First-principles data

[DFT (r2SCAN)] tantalum molybdenum nitride Ta5MoN6 (P-6): volumetric mass density = 13.30 g/cc, average nearest-neighbor distance = 2.074 angstrom, lattice parameter along the a axis = 5.194 angstrom, lattice parameter c = 5.796 angstrom, average distance from the Mo site to its 6 nearest neighbors = 2.160 angstrom